DFT results

crystal & symmetry & case & method & remark & result \\
\hline
ordered K$_{0.5}$Li$_{0.5}$HO & Pm, #6 & under biaxial strain of -2% in the (100) plane & PBE & - & energy relative to the unstrained cell 1.727 meV/atom; mean in-plane stress, positive in tension -0.819 GPa \\
Li7Mg & P-6m2 & +1.6% biaxial strain in the (0001) plane & MEAM (force field) & - & energy relative to the unstrained cell 1.017 meV/atom; mean in-plane stress, positive in tension 0.489 GPa \\
HfSn3S8 & R-3m & +1.5% biaxial strain in the (0001) plane, other dimensions held & PET-OMAD-S (machine-learned potential) & - & energy relative to the unstrained cell 3.313 meV/atom; mean in-plane stress, positive in tension 1.446 GPa \\
Hf$_4$N$_3$ & I4/mmm, no. 139 & -0.5% isotropic strain within the (001) plane & SevenNet-l3i5 (machine-learned potential) & - & energy relative to the unstrained cell 0.871 meV/atom; mean in-plane stress, positive in tension -2.098 GPa \\
GeSiO$_4$ & P2$_1$, no. 4 & under uniaxial strain of -1.5% in the [100] direction & PBEsol & - & energy relative to the unstrained cell 0.725 meV/atom; uniaxial stress, positive in tension -0.706 GPa \\
SnS$_2$ & - & 2D slab, +4.5% in-plane biaxial strain & PBEsol+D3(BJ) & - & energy relative to the unstrained cell 40.24 meV/atom; mean in-plane stress, positive in tension 3.376 N/m \\
Ga$_2$AlP$_3$ & Imm2, no. 44 & under +2.25% shear between [001] and [100] & PET-OMAD-S (machine-learned potential) & - & energy relative to the unstrained cell 1.842 meV/atom; shear stress 1.296 GPa \\
cubic SrTiO3 & Pm-3m & -0.8% biaxial strain in the (001) plane & PET-OMAD-S (machine-learned potential) & - & energy relative to the unstrained cell 1.769 meV/atom; mean in-plane stress, positive in tension -3.067 GPa \\
marcasite-type FeSe2 & Pnnm & -1.5% uniaxial strain along [001] & PBE & doubtful & energy relative to the unstrained cell 2.434 meV/atom; uniaxial stress, positive in tension -3.017 GPa \\
Ge$_3$Si$_3$N$_8$ & Pm, no. 6 & under uniaxial strain of -1.5% in the [010] direction & PBEsol & - & energy relative to the unstrained cell 3.725 meV/atom; uniaxial stress, positive in tension -6.880 GPa \\
Hf$_2$ZrAl & Pmm2, no. 25 & -0.8% isotropic strain within the (010) plane & PET-MAD-S 1.6 (machine-learned potential) & - & energy relative to the unstrained cell 1.693 meV/atom; mean in-plane stress, positive in tension -1.539 GPa \\
ScAlO3 & R32 & +1.5% biaxial strain in the (10-10) plane, other dimensions held & LDA & - & energy relative to the unstrained cell 6.701 meV/atom; mean in-plane stress, positive in tension 7.087 GPa \\
In3GaAs4 & R3m & +1.6% biaxial strain in the (0001) plane, other dimensions held & LDA & - & energy relative to the unstrained cell 5.922 meV/atom; mean in-plane stress, positive in tension 2.229 GPa \\
In4Te2SeS & P3m1 & +0.75% biaxial strain in the (0001) plane & PBE+D3(BJ) & - & energy relative to the unstrained cell 0.457 meV/atom; mean in-plane stress, positive in tension 0.474 GPa \\
Sn$_3$SiC$_4$ & P$\bar{4}$3m, no. 215 & +1.2% isotropic strain within the (001) plane & PET-OMat-S (machine-learned potential) & - & energy relative to the unstrained cell 3.270 meV/atom; mean in-plane stress, positive in tension 2.939 GPa \\
WMoO$_4$ & P$\bar{6}$m2, no. 187 & +1% isotropic strain within the (0001) plane & PBE+D3(BJ) & - & energy relative to the unstrained cell 4.529 meV/atom; mean in-plane stress, positive in tension 6.481 GPa \\